Computed values

At the vdW-DF3-opt2 level, CsNaMg2Sb2 (P-3m1) shows a mean electron mass of 0.30 m_e.